DFT results

compound & symmetry & case & functional & result \\
\hline
MoGaOBr4 & C2 & on the lattice of MoGaOCl4 & rVV10 & mean nearest-neighbor separation 2.371 Å; mean distance between the Br site and its first-shell neighbors 2.518 Å \\
O3 Zn1 Zr1 & R-3, #148 & in the unit cell of ZnTiO3 & DFT (r2SCAN) & mean nearest-neighbor separation 1.956 Å; mean Zr-site bond distance (CN = 6) 2.060 Å \\
Sr3InO & Pm-3m & on the lattice of Ba3InO & DFT (r2SCAN) & mean nearest-neighbor separation 2.980 Å; mean Sr-site bond distance (CN = 2) 2.752 Å \\
In4AlGaP4Sb2 & P1 & on the lattice of In4AlGaAs4Sb2 & DFT (r2SCAN) & mean nearest-neighbor separation 2.551 Å; mean P-site bond distance (CN = 4) 2.576 Å \\
Ba2CdTeO6 & R-3 & +3.6% biaxial strain in the (0001) plane, other dimensions held & DFT (r2SCAN) & mean nearest-neighbor separation 2.181 Å; shortest Ba nearest-neighbour distance 2.870 Å; longest Ba–neighbour distance in the first coordination sphere 3.283 Å \\
NiSn & P63/mmc & on the lattice of PtSn & DFT (r2SCAN) & mean nearest-neighbor separation 2.746 Å; mean Ni-site bond distance (CN = 8) 2.750 Å \\
Be2 Cd1 S5 Zn2 & R3m, #160 & in the unit cell of Be2CdZn2Se5 & DFT (r2SCAN) & mean nearest-neighbor separation 2.324 Å; mean distance between the S site and its first-shell neighbors 2.392 Å \\
TeO2 & Fdd2 & +3% shear strain between [100] and [010] & hybrid DFT (HSE06) & mean nearest-neighbor separation 1.871 Å; shortest Te nearest-neighbour distance 1.866 Å; longest Te–neighbour distance in the first coordination sphere 2.131 Å \\
Al2 Ga2 N3 P1 & P3m1, #156 & in the unit cell of In2Al2N3P & DFT (r2SCAN) & mean nearest-neighbor separation 2.057 Å; mean distance between the Ga site and its first-shell neighbors 2.168 Å \\
ordered CdS0.5Se0.25Te0.25 & R3m, #160 & +1.5% axial strain along [1-100] at fixed cross-section & DFT (r2SCAN) & mean nearest-neighbor separation 2.615 Å; shortest Cd nearest-neighbour distance 2.543 Å; longest Cd–neighbour distance in the first coordination sphere 2.836 Å \\
Ca1 Mg5 Sb4 & P-3m1, #164 & in the unit cell of CaMg5As4 & DFT (r2SCAN) & mean nearest-neighbor separation 2.727 Å; mean Sb-site bond distance (CN = 7) 2.804 Å \\
Cu2 Nb1 Ni1 & P4mm, #99 & in the unit cell of MoNiCu2 & DFT (r2SCAN) & mean nearest-neighbor separation 2.489 Å; mean Nb-site bond distance (CN = 12) 2.670 Å \\